Computed values

Crystal	Space group	System	Method	Remark	Result
WZ AlAs	-	(10-10) slab, 10.4 Å slab	DFT-PBEsol	-	mean distance to the nearest neighbour 2.425 Å; distance between the film's outermost nuclei 8.625 Å; shortest distance between two atoms 2.363 Å
MgCd2HgSe4	Cm	(010) slab, 10.7 Å slab	DFT-PBEsol	-	mean distance to the nearest neighbour 2.578 Å; distance between the film's outermost nuclei 9.087 Å; shortest distance between two atoms 2.513 Å
TiNbN2	I41/amd	(001) surface, 6.4 Å film	DFT-PBEsol	-	mean distance to the nearest neighbour 2.068 Å; distance between the film's outermost nuclei 4.537 Å; shortest distance between two atoms 1.947 Å
fct CoPt	-	(110) slab, 9.5 Å slab	DFT-PBE	-	mean distance to the nearest neighbour 2.608 Å; distance between the film's outermost nuclei 7.582 Å; shortest distance between two atoms 2.583 Å
BN	Fmm2	atomically thin sheet, 5-layer slab	rev-vdW-DF2	-	mean distance to the nearest neighbour 1.450 Å; mean spacing of the layers 3.318 Å
PdSi	Pmmn	(001) surface, 5.0 Å film	DFT-PBEsol	-	mean distance to the nearest neighbour 2.441 Å; distance between the film's outermost nuclei 3.061 Å; shortest distance between two atoms 2.441 Å
Ta4VC5	Immm	(010) surface, 4.4 Å film	DFT-PBEsol	-	mean distance to the nearest neighbour 2.111 Å; distance between the film's outermost nuclei 2.508 Å; shortest distance between two atoms 2.066 Å
HfZrN	Pmn21	(100) slab, 8.2 Å slab	DFT-PBE	-	mean distance to the nearest neighbour 2.163 Å; distance between the film's outermost nuclei 6.408 Å; shortest distance between two atoms 2.067 Å
HfSnS4	Imma	(110) slab, 5.2 Å slab	DFT-r2SCAN	-	mean distance to the nearest neighbour 2.390 Å; distance between the film's outermost nuclei 3.545 Å; shortest distance between two atoms 2.359 Å
IrCo2Ni	Pmmm	(110) slab, 4.2 Å slab	DFT-PBE	not the ground state	mean distance to the nearest neighbour 2.465 Å; distance between the film's outermost nuclei 2.048 Å; shortest distance between two atoms 2.429 Å
rocksalt YAs	-	(001) slab, 5.8 Å slab	DFT-PBE	-	mean distance to the nearest neighbour 2.872 Å; distance between the film's outermost nuclei 3.092 Å; shortest distance between two atoms 2.872 Å
NaYAsBr	R3m	(11-20) slab, 4.1 Å slab	DFT (LDA)	-	mean distance to the nearest neighbour 2.719 Å; distance between the film's outermost nuclei 2.358 Å; shortest distance between two atoms 2.627 Å
KMnS2	C2/c	(001) slab, 7.3 Å slab	DFT-PBE	-	mean distance to the nearest neighbour 2.458 Å; distance between the film's outermost nuclei 6.528 Å; shortest distance between two atoms 2.114 Å
zircon-type HfSiO4	-	(110) slab, 4.7 Å slab	DFT-PBE	-	mean distance to the nearest neighbour 1.736 Å; distance between the film's outermost nuclei 4.256 Å; shortest distance between two atoms 1.650 Å
GeSi3C3Sn	P3m1	(11-20) slab, 8.5 Å slab	DFT-PBE	-	mean distance to the nearest neighbour 1.959 Å; distance between the film's outermost nuclei 8.395 Å; shortest distance between two atoms 1.774 Å
CaHgSb	P-62m	(10-10) slab, 13.8 Å slab	DFT-PBEsol	-	mean distance to the nearest neighbour 3.022 Å; distance between the film's outermost nuclei 11.73 Å; shortest distance between two atoms 2.871 Å
Mn2Sb	P4/nmm	(100) slab, 7.7 Å slab	DFT-PBEsol	not the ground state	mean distance to the nearest neighbour 2.585 Å; distance between the film's outermost nuclei 6.472 Å; shortest distance between two atoms 2.554 Å
BiTaTe4	Pmn21	(100) slab, 7.7 Å slab	DFT-PBEsol	-	mean distance to the nearest neighbour 2.707 Å; distance between the film's outermost nuclei 7.731 Å; shortest distance between two atoms 2.587 Å
FePCl	Pmn21	(100) slab, 6.6 Å slab	DFT-PBE	doubtful	mean distance to the nearest neighbour 2.108 Å; distance between the film's outermost nuclei 7.673 Å; shortest distance between two atoms 2.064 Å
PbSnS2	Amm2	(010) surface, 6.2 Å film	DFT-r2SCAN	-	mean distance to the nearest neighbour 2.543 Å; distance between the film's outermost nuclei 3.961 Å; shortest distance between two atoms 2.361 Å
sinoite (Si2N2O)	-	(110) slab, 14.1 Å slab	DFT-PBEsol	-	mean distance to the nearest neighbour 1.660 Å; distance between the film's outermost nuclei 12.52 Å; shortest distance between two atoms 1.607 Å
WSSe	R3m	sheet, 2 layers	PBE+D3(BJ)	-	mean distance to the nearest neighbour 2.453 Å; height between the outermost atoms 9.466 Å; mean spacing of the layers 6.207 Å
CaCl2-type CaBr2	Pnnm	(001) slab, 4.3 Å slab	DFT-PBEsol	-	mean distance to the nearest neighbour 2.767 Å; distance between the film's outermost nuclei 2.882 Å; shortest distance between two atoms 2.767 Å
Sn5S7Se3	Cm	sheet, 2 layers	PBE+D3(BJ)	-	mean distance to the nearest neighbour 2.607 Å; height between the outermost atoms 9.243 Å; mean spacing of the layers 5.899 Å
rock-salt ScN	Fm-3m	(001) surface, 8.9 Å film	DFT-PBEsol	-	mean distance to the nearest neighbour 2.175 Å; distance between the film's outermost nuclei 6.609 Å; shortest distance between two atoms 2.165 Å
Fe3PtNi2	C2/m	(100) slab, 11.5 Å slab	DFT-PBEsol	-	mean distance to the nearest neighbour 2.447 Å; distance between the film's outermost nuclei 10.00 Å; shortest distance between two atoms 2.361 Å
Ga2PAs	-	(100)-oriented slab, film thickness ca. 8 Å, Miller–Bravais indices {11-20} in the hexagonal parent, Sb substitution at the outermost As positions	DFT-PBE	-	mean distance to the nearest neighbour 2.398 Å; height between the outermost atoms 7.070 Å; distance from a replaced site to the nearest atom of the rest of the film 2.619 Å
Li2CoTiO4	C2/m	(010) slab, 7.4 Å slab	DFT-PBE	-	mean distance to the nearest neighbour 1.925 Å; distance between the film's outermost nuclei 6.358 Å; shortest distance between two atoms 1.832 Å
Ta2WCN2	Amm2	(010) surface, 8.8 Å film	DFT-PBEsol	-	mean distance to the nearest neighbour 2.142 Å; distance between the film's outermost nuclei 7.141 Å; shortest distance between two atoms 2.076 Å
TiTaCN	R3m	(11-20) slab, 6.1 Å slab	DFT-PBEsol	-	mean distance to the nearest neighbour 2.050 Å; distance between the film's outermost nuclei 4.673 Å; shortest distance between two atoms 1.987 Å
ZrTiSn2S8	-	atomically thin sheet	DFT-r2SCAN	-	mean distance to the nearest neighbour 2.501 Å; height between the outermost atoms 2.946 Å; lattice constant a 7.217 Å; lattice constant b 12.69 Å; mean distance from Zr to its 6 nearest neighbours 2.574 Å; mean distance from Ti to its 6 nearest neighbours 2.472 Å
antifluorite Li2Te	-	(111) slab, 11.2 Å slab	DFT-PBEsol	-	mean distance to the nearest neighbour 2.751 Å; distance between the film's outermost nuclei 8.849 Å; shortest distance between two atoms 2.713 Å